Computed values

crystal & case & functional & remark & result \\
\hline
amorphous 5:1:6 indium-gallium-zinc oxide & In atom (bonded to 6 O at 2.13 to 2.21 Å), defect-free, quenched sample 6 & r2SCAN & such values missed their lab check, which had only other elements; a learned potential made the glass & ¹¹⁵In quadrupole coupling C_Q (eQV_zz/h) 119 MHz; η (EFG) 0.47 \\
amorphous In-Ga-Zn oxide (In:Ga:Zn = 1:2:1) & In atom (bonded to 4 O; to 5 O without the defect; 2.88 Å from the defect) at an O vacancy holding two H (charge +2; as one H on metal and a hydroxyl; the missing O was bonded to 1 In, 1 Ga and 1 Zn; nearest metals Zn at 1.9 Å, Ga at 2.1 Å, In at 2.9 Å, Ga at 3.3 Å and Ga at 3.3 Å) & LAK on r2SCAN geometries & such values missed their lab check, which had only other elements; a learned potential made the glass; the sign means little, as η is near 1 & ¹¹⁵In quadrupole coupling C_Q (eQV_zz/h) 192 MHz \\
non-crystalline In-Zn oxide of metal composition In:Zn = 5:1 & In atom (bonded to 6 O at 2.11 to 2.40 Å), defect-free, quenched sample 5 & HSE06 on r2SCAN geometries & such values missed their lab check, which had only other elements; a learned potential made the glass & ¹¹⁵In quadrupole coupling C_Q (eQV_zz/h) 230 MHz \\
amorphous In-Ga-Zn oxide (In:Ga:Zn = 1:3:2) & In atom (bonded to 5 O; 3.70 Å from the defect) at interstitial H (charge +1; as a hydroxyl; nearest metals Ga at 2.5 Å, Ga at 2.5 Å, Ga at 3.3 Å, Zn at 3.4 Å and Ga at 3.5 Å) & r2SCAN & such values missed their lab check, which had only other elements; a learned potential made the glass & ¹¹⁵In quadrupole coupling C_Q (eQV_zz/h) -304 MHz; η (EFG) 0.76 \\
amorphous In-Ga-Zn oxide (In:Ga:Zn = 3:2:1) & In atom (bonded to 5 O; 2.65 Å from the defect) at interstitial H (charge -1; as a hydroxyl; nearest metals Ga at 2.3 Å, In at 2.5 Å, Ga at 2.5 Å, In at 2.6 Å and In at 2.9 Å) & LAK on r2SCAN geometries & such values missed their lab check, which had only other elements; a learned potential made the glass; metals trap two of the electrons, and in HSE06 such forms are almost never as stable as charge +1; includes a lasting rearrangement of the glass & ¹¹⁵In quadrupole coupling C_Q (eQV_zz/h) 159 MHz \\
amorphous 10:1:1 indium-gallium-zinc oxide & In atom (neighbours O at 2.10, 2.11, 2.23 and 2.51 Å; H at 1.79 Å; nearest metal In at 3.30 Å; 1.79 Å from the defect) at interstitial H (charge -1; as H on metal; nearest metals In at 1.8 Å, Ga at 2.3 Å, In at 2.9 Å, In at 2.9 Å and In at 3.7 Å) & r2SCAN & such values missed their lab check, which had only other elements; a learned potential made the glass; usually not the lowest form at this charge & ¹¹⁵In quadrupole coupling C_Q (eQV_zz/h) -345 MHz; η (EFG) 0.71 \\
non-crystalline In-Ga oxide of metal composition In:Ga = 3:1 & In atom (bonded to 6 O; 3.94 Å from the defect) at an O vacancy (charge 0; the missing O was bonded to 3 In and 1 Ga; nearest metals In at 1.5 Å, In at 2.4 Å, Ga at 2.5 Å, In at 2.6 Å and In at 2.8 Å) & r2SCAN & such values missed their lab check, which had only other elements; a learned potential made the glass; it may ionize in a larger cell; includes a lasting rearrangement of the glass & ¹¹⁵In quadrupole coupling C_Q (eQV_zz/h) 174 MHz; η (EFG) 0.89 \\
non-crystalline In-Zn oxide of metal composition In:Zn = 1:2 & In atom (bonded to 6 O at 2.10 to 2.34 Å), defect-free, quenched sample 5 & HSE06 on r2SCAN geometries & such values missed their lab check, which had only other elements; a learned potential made the glass & ¹¹⁵In quadrupole coupling C_Q (eQV_zz/h) 197 MHz \\
amorphous 2:1:2 indium-gallium-zinc oxide & In atom (bonded to 6 O; 2.62 Å from the defect) at interstitial H (charge -1; as H on metal; nearest metals Zn at 1.6 Å, In at 2.1 Å, In at 2.6 Å, In at 3.0 Å and In at 3.4 Å) & LAK on r2SCAN geometries & such values missed their lab check, which had only other elements; a learned potential made the glass; usually not the lowest form at this charge & ¹¹⁵In quadrupole coupling C_Q (eQV_zz/h) 232 MHz \\
amorphous In-Ga oxide (In:Ga = 2:1) & In atom (bonded to 6 O at 2.08 to 2.41 Å), defect-free, quenched sample 7 & r2SCAN & such values missed their lab check, which had only other elements; a learned potential made the glass & ¹¹⁵In quadrupole coupling C_Q (eQV_zz/h) -224 MHz; η (EFG) 0.53 \\
non-crystalline In-Zn oxide of metal composition In:Zn = 2:1 & In atom (bonded to 6 O at 2.09 to 2.55 Å), defect-free, quenched sample 6 & HSE06 on r2SCAN geometries & such values missed their lab check, which had only other elements; a learned potential made the glass; the sign means little, as η is near 1 & ¹¹⁵In quadrupole coupling C_Q (eQV_zz/h) -259 MHz \\
amorphous 5:1:3 indium-gallium-zinc oxide & In atom (with a share of the trapped electrons; neighbours O at 2.14, 2.26, 2.28, 2.34 and 2.39 Å; nearest metal In at 2.86 Å; 2.01 Å from the defect) at an O vacancy holding one H (charge -1; as H on metal; the missing O was bonded to 3 In and 1 Zn; nearest metals In at 2.0 Å, In at 2.0 Å, Zn at 2.3 Å, In at 2.5 Å and In at 3.7 Å) & r2SCAN & such values missed their lab check, which had only other elements; a learned potential made the glass; it may ionize in a larger cell; metals trap two of the electrons, and in HSE06 such forms are almost never as stable as charge +1 & ¹¹⁵In quadrupole coupling C_Q (eQV_zz/h) -237 MHz; η (EFG) 0.35 \\
amorphous 1:4:1 indium-gallium-zinc oxide & In atom (bonded to 6 O; 3.01 Å from the defect) at interstitial H (charge -1; as a hydroxyl; nearest metals Ga at 2.4 Å, Ga at 2.6 Å, Zn at 2.7 Å, Ga at 2.8 Å and In at 3.0 Å) & HSE06 on r2SCAN geometries & such values missed their lab check, which had only other elements; a learned potential made the glass; it may ionize in a larger cell; metals trap two of the electrons, and in HSE06 such forms are almost never as stable as charge +1 & ¹¹⁵In quadrupole coupling C_Q (eQV_zz/h) 180 MHz \\
amorphous 3:1:1 indium-gallium-zinc oxide & In atom (bonded to 5 O; 3.14 Å from the defect) at an O vacancy holding one H (charge +1; as H on metal; the missing O was bonded to 2 In, 1 Ga and 1 Zn; nearest metals Ga at 1.8 Å, Zn at 2.3 Å, In at 2.6 Å, In at 2.9 Å and In at 3.1 Å) & HSE06 on r2SCAN geometries & such values missed their lab check, which had only other elements; a learned potential made the glass & ¹¹⁵In quadrupole coupling C_Q (eQV_zz/h) 348 MHz \\
amorphous In-Ga-Zn oxide (In:Ga:Zn = 2:1:1) & In atom (bonded to 6 O; 3.81 Å from the defect) at an O vacancy holding two H (charge 0; as two H on metals; the missing O was bonded to 1 In, 2 Ga and 1 Zn; nearest metals Ga at 1.7 Å, Zn at 1.8 Å, In at 2.2 Å, Ga at 3.1 Å and In at 3.7 Å) & r2SCAN & such values missed their lab check, which had only other elements; a learned potential made the glass & ¹¹⁵In quadrupole coupling C_Q (eQV_zz/h) -150 MHz; η (EFG) 0.81 \\
amorphous In-Ga oxide (In:Ga = 1:1) & In atom (neighbours O at 2.07, 2.10, 2.14, 2.25 and 2.31 Å; nearest metal Ga at 3.28 Å; 3.21 Å from the defect) at an O vacancy (charge +2; the missing O was bonded to 3 In; nearest metals In at 2.7 Å, In at 2.7 Å, Ga at 2.8 Å, In at 2.9 Å and In at 3.2 Å) & HSE06 on r2SCAN geometries & such values missed their lab check, which had only other elements; a learned potential made the glass & ¹¹⁵In quadrupole coupling C_Q (eQV_zz/h) 171 MHz; η (EFG) 0.18 \\